Within DFT (r2SCAN), TiCr5Ga2 in P-4m2, No. 115 is found to have a root-mean-square displacement of titanium along the c axis at 298 K of 0.076 Å, an rms displacement of Ti perpendicular to c at 298 K of 0.071 Å, a root-mean-square displacement of chromium along the c axis at 298 K of 0.075 Å, an rms displacement of Cr perpendicular to c at 298 K of 0.074 Å, a root-mean-square displacement of gallium along the c axis at 298 K of 0.072 Å and an rms displacement of Ga perpendicular to c at 298 K of 0.072 Å. Within DFT (r2SCAN), Cu6ZrWS8 in F-43m, No. 216 is found to have a high-frequency dielectric constant ε_∞ of 6.14, an ionic dielectric constant ε_ion of 0.47, a refractive index of 2.48, an optical anisotropy Δn of 0.000, a sub-bandgap reflectance of 0.181 and an electronic polarisability of 50.1 Å³ per formula unit. Positive charge carriers (holes) in La2ZrS5 in Pnma, No. 62 was studied in r2SCAN + SOC, where its (PF/τ)_max (300 K, abs(S) ≥ 100 μV/K) equals 3.2 ×10¹⁰ W/(m K² s) and its (PF/τ)_max (600 K, abs(S) ≥ 100 μV/K) equals 12 ×10¹⁰ W/(m K² s). Co4MnS8 in C2/m, No. 12 was studied in DFT (r2SCAN), where its average phonon frequency of the Co atoms equals 225 cm⁻¹, its average phonon frequency of the Mn atoms equals 184 cm⁻¹ and its average phonon frequency of the S atoms equals 273 cm⁻¹. sulvanite-type Cu3TaSe4 in P-43m was studied in DFT (r2SCAN), where its mean LO phonon frequency ω_LO equals 32 meV. Within HSE06 + SOC, positive charge carriers (holes) in Cu2O in Fd-3m, No. 227 is found to have a thermopower at 900 K for a doping level of 1e+18 cm⁻³ of 747 μV/K, a thermopower at 900 K for a doping level of 1e+19 cm⁻³ of 549 μV/K, a thermopower at 900 K for a doping level of 1e+20 cm⁻³ of 355 μV/K and a thermopower at 900 K for a doping level of 1e+21 cm⁻³ of 187 μV/K. CaZnGe2N4 in I-4, No. 82 (T/K = 300) was studied in DFT (r2SCAN), where its κ_ph equals 13 W/m·K, its isotopically pure κ_ph equals 13 W/m·K, its lattice thermal conductivity κ_L for 100 nm grains equals 6.9 W/m·K, its lattice thermal diffusivity equals 5.3 mm²/s, its volumetric heat capacity at constant volume equals 2.43 MJ/(m³ K) and its heat-capacity-weighted mean anharmonic linewidth relative to frequency (%) equals 1.5. Within r2SCAN+U, MgAlCrO4 in Imma is found to have an avg. on-site spring constant k of Mg of 214 N/m, an avg. on-site spring constant k of Al of 308 N/m, an avg. on-site spring constant k of Cr of 412 N/m and an avg. on-site spring constant k of O of 261 N/m. Within DFT (r2SCAN), Lu7YO12 in I212121, No. 24 (remark: signs depend on the cell's orientation) is found to have a r52^el of -0.04 pm/V, a r41^el of -0.04 pm/V and a r63^el of -0.04 pm/V. Within HSE06 + SOC, holes in Cu2InAlSe4 in I-4 is found to have a (S²σ/τ)_max at T = 300 K of 13 ×10¹⁰ W/(m K² s), a (S²σ/τ)_max at T = 600 K of 40 ×10¹⁰ W/(m K² s) and a (S²σ/τ)_max at T = 900 K of 65 ×10¹⁰ W/(m K² s). Within r2SCAN+U and HSE06, Ni2O(BO3) in Pnma is found to have a centre of the most intense infrared absorption band of 1310 cm⁻¹, an I_IR of the strongest band of 1467 km/mol, a total IR intensity of 5714 km/mol and a frequency of the highest polar LO mode of 1383 cm⁻¹. Within HSE06 + SOC, positive charge carriers (holes) in Ag2SiTe3 in Cmc21, No. 36 is found to have a (PF/τ)_max (300 K, abs(S) ≥ 100 μV/K) of 5.8 ×10¹⁰ W/(m K² s). MgMo2O7 in P21/c, No. 14 was studied in DFT (r2SCAN), where its Mg RMS displacement per axis at 0 K equals 0.052 Å, its Mo RMS displacement per axis at 0 K equals 0.038 Å and its O RMS displacement per axis at 0 K equals 0.069 Å. Within r2SCAN+rVV10, MgCd2Se3 in Imm2 is found to have an E_f of -0.97 eV/atom. Within DFT (r2SCAN), cubic ZrOS is found to have a mean LO phonon frequency ω_LO of 60 meV. ordered Hf0.5Zr0.5O2 in P21/c, No. 14 (T/K = 600) was studied in DFT (r2SCAN), where its lattice contribution to the thermal conductivity along a within one grain of size 100 nm equals 5.0 W/m·K, its phonon thermal conductivity in the b direction inside one 100 nm grain equals 4.5 W/m·K and its κ_L ∥ c (within one 100 nm grain) equals 5.5 W/m·K.